Simulation summary

PBEsol predicts that GdZn2 (space group Fd-3m, cubic) has a formation energy from the elements of -0.4 eV per atom.

LDA gives In2AlN3 (space group Cmc21, orthorhombic) (remark: doubtful: it includes the strain energy of another functional's geometry) a formation energy from the elements of -0.7 eV per atom.

MACE-MPA-0+D3(BJ) (machine-learned potential) predicts that K3AsP2 (space group C2/c) has a formation energy from the elements of -0.3 eV per atom.

HSE06 gives AgMnBi (space group P4/nmm) (remark: doubtful: it includes the strain energy of another functional's geometry) a formation energy from the elements of 0.2 eV per atom.

PBEsol gives TiSnBa2O6 (space group P4/mmm, tetragonal) (P4/mmm before relaxation) a formation energy from the elements of -2.8 eV per atom.

r2SCAN+rVV10 predicts that Al4Ni7Y (space group Pm, monoclinic) has a formation energy from the elements of -0.4 eV per atom.

SevenNet-l3i5 (machine-learned potential) predicts that Al3Sc9SO2 (space group P-3m1, trigonal) has a formation energy from the elements of -1.3 eV per atom.

optB86b-vdW predicts that CrZrHf2N4 (space group Pmmm, orthorhombic) (remark: doubtful: it includes the strain energy of another functional's geometry) has a formation energy from the elements of -1.6 eV per atom.

LDA predicts that Si3O4 (space group Pbam, orthorhombic) (remark: doubtful: it includes the strain energy of another functional's geometry) has a formation energy from the elements of -2.3 eV per atom.

MACE-MPA-0 (machine-learned potential) gives TaPtS2Te2 (space group P3m1, trigonal) (remark: doubtful: it includes the strain energy of another functional's geometry) a formation energy from the elements of -0.5 eV per atom.

TPSS predicts that BaTiO3 (space group I4/m) (remark: doubtful: it includes the strain energy of another functional's geometry) has a formation energy from the elements of -3.0 eV per atom. Experiment gives BaTiO3 (P4mm) a formation enthalpy of -3.424 eV/atom.

PET-OMAD-S (machine-learned potential) predicts that AlIn4P3As2 (space group Imm2, orthorhombic) has a formation energy from the elements of -0.3 eV per atom.